Compound & Space group & System & Functional & Remark & Result \\
\hline
an antiparallel bilayer of SnSe2 in AbC AcB stacking & - & at +4% biaxial strain, sites lettered from the bottom, anions in capitals & HSE06-D3(BJ) on r2SCAN+rVV10 geometries & not checked against measurements & electrostatic potential difference (vacuum above minus vacuum below) 29.5 mV \\
amorphous In-Ga-Zn-O (In:Ga:Zn = 1:1:4) & - & Ga atom (bonded to 4 O; 3.76 Å from the defect) at an O vacancy holding one H (charge +1; as H on metal; the missing O was bonded to 1 In, 1 Ga and 1 Zn; nearest metals In at 1.8 Å, Zn at 2.5 Å, Ga at 2.6 Å, In at 3.2 Å and Zn at 3.4 Å) & LAK on r2SCAN geometries & such values missed their lab check; a learned potential made the glass & ⁷¹Ga C_Q 15.8 MHz \\
cubic BP & - & point defect $\mathrm{Ge_{P}}$, net charge -1 e & PBEsol (partly with r2SCAN force constants) + T-matrix & not checked against measurements & frequency of resonant phonon scattering 5.4 THz \\
clean Si(100)-p(2×2) surface with asymmetric dimers & - & C atom (in C5H7O; bonded to 3 H and C; one of 2 alike) of reacted acetylacetone (enol) (split into C5H7O (on Si) and OH (on Si)), surface coverage 0.85 nm⁻² & HSE06 ΔSCF on r2SCAN+rVV10 geometries & other products may be lower; less sure, as electrons probably drifted into a level that the hole pulls down & carbon 1s ionisation energy referred to the adsorbate-free surface's vacuum level after calibration against a single measured line 290.30 eV \\
bare Rh(111) & - & Cl atom (bonded to Nb, and to Rh of the surface; one of 2 alike) of intact adsorbed NbCl5, coverage 1.01 per nm² & r2SCAN on r2SCAN+rVV10 geometries & at best metastable, as a reacted form is lower & ground-state QTAIM charge of Cl -0.48 e; QTAIM charge of Cl in the presence of the core hole, including the hole's charge -0.01 e; number of electrons gained by the adsorbate on core-hole formation from Bader analysis, which overestimates the charge transfer 0.73 \\
gaseous RhCp(OH2) & - & name: aqua(cyclopentadienyl)rhodium & B2GP-PLYP-D3(BJ)//ωB97X-D3(BJ) & the singlet is spin-contaminated, so the true gap is probably about twice this & S–T gap E$_{singlet}$ − E$_{triplet}$ (without ZPVE) 0.26 eV \\
MoO$_{2}$Cl$_{2}$* → MoO$_{2}$Cl* + Cl* on Mo(110) precovered with 10.7 H/nm² & - & surface cell area 1.12 nm² & optB88-vdW//rev-vdW-DF2 & the same calculation in rev-vdW-DF2 missed its lab check on clean surfaces' barriers & E$_{TS}$ − E(gas-phase reactant) -3.48 eV; ΔΔE_TS (covered − clean, each vs. gas phase) 1.00 eV \\
Nb ad-cluster of 4 atoms on Cu(111) & - & lowest total energy among the structures sampled, no cluster-surface reaction & PBEsol & the same calculation in r2SCAN+rVV10 missed its lab check & average adatom–adatom binding energy per atom of the cluster, isolated-adatom reference (positive = attractive) 2.15 eV; detachment energy of one atom to an isolated adatom 2.93 eV; formation energy per metal atom (reference: bulk metal) 1.60 eV; energy to split into supported clusters of 2 and 2 atoms 2.52 eV \\
Ni adatom on freestanding monolayer 1T-PtS$_{2}$ & - & - & HSE06 & the same atoms are lower as another defect; a hybrid suits the metal reservoir poorly; not checked against measurements & formation energy of the neutral defect relative to bulk fcc Ni 1.53 eV \\
(101)-oriented alpha-cristobalite SiO$_{2}$ with 4.9 Q3 Si-OH surface sites per nm² & - & band of the S-H stretch of SH bonded to Hf (one mode per cell) at the reacting site after the step O-HfCl3* + H2S → O-HfCl2(SH)* + HCl (earlier: HfCl4 binds at O-H and loses Cl as HCl), cell area 1.6 nm² & r2SCAN+rVV10 & not checked against measurements; the product may have lower forms & IR intensity per cell from the dynamic dipole normal to the surface 0.0 km/mol \\
gaseous AlH3 & - & name: aluminium trihydride & CCSD(T)//ωB97X-D3(BJ) & - & first vertical ionization energy 11.44 eV; adiabatic ionization energy 10.46 eV \\
monoclinic InGaZnO$_{4}$ & No. 10 & $\mathrm{V_{In}}$-$\mathrm{H_{i}}$ complex, cation-ordered supercell, global-minimum configuration found per charge state & HSE06 & not checked against measurements & relaxation volume for q = -1, E$_{F}$ at the VBM 1.4 Å^3; relaxation volume for q = -1, E$_{F}$ at the CBM -2.3 Å^3 \\
amorphous In-Ga-Zn-O (In:Ga:Zn = 2:1:1) & - & O atom (bonded to 2 Ga and 2 Zn; 2.82 Å from the defect) at interstitial H (charge +1; as a hydroxyl; nearest metals Zn at 2.2 Å, Ga at 2.4 Å, Zn at 2.4 Å, In at 2.6 Å and In at 2.8 Å) & r²SCAN & not checked against measurements; a learned potential made the glass; without the cell's charged background, about 0.2 eV higher per unit of positive charge; with the core hole its sign may differ & initial-state contribution to the O 1s binding energy shift from the average over O atoms in the defect-free film 1.00 eV; O 1s binding energy shift in the initial-state approximation, relative to the same atom without the defect 0.04 eV \\
Cu4 supported on 4H-SiC(0001) with one H bonded to every surface Si atom & - & unreacted with the surface & HSE06+D3(BJ)//r2SCAN+rVV10 & the same calculation in r2SCAN+rVV10 missed its lab check; rests on an intact structure that is metastable against reacting with the surface; the heaped form may be barely stable, or a saddle & energy of the heaped or upright form less the flat-lying form -0.13 eV \\
beta-Si3N4 & P63/m & B on Si's site next to C on Si's site, charge 0, spin 1/2, about C1 symmetry, nucleus: Si with 4 N at 1.72 to 1.73 Å, 1.72 Å from the atom with the most spin, the higher in isotropic coupling's size of 2 such & HSE06 & - & Voronoi atomic spin population ρ 0.008 electrons; s-orbital spin population in the atom's PAW sphere -0.004 electrons; atomic p spin population ρ$_{p}$ (PAW sphere) -0.006 electrons; d-orbital spin population in the atom's PAW sphere 0.009 electrons \\
Si(001)/Si$_{4}$O$_{5}$N$_{2}$ interface & - & Si dangling bond (backed by three Si, a centre of the Pb family) with added F near the interface, distance from interface 1 into the Si: 0.9 Å & r²SCAN & one site in one model; the site was built around H, so may be tight; a lower structure may be missing; not checked against measurements & passivation reaction energy ΔE$_{r}$ (products minus reactants, F$_{2}$ molecules as the atom reservoir, E$_{F}$ at mid-gap of Si) -4.43 eV; reaction energy ΔE of defect + HF → passivated defect + 1/2 H$_{2}$ (Fermi level at Si midgap, negative when exothermic) -1.61 eV \\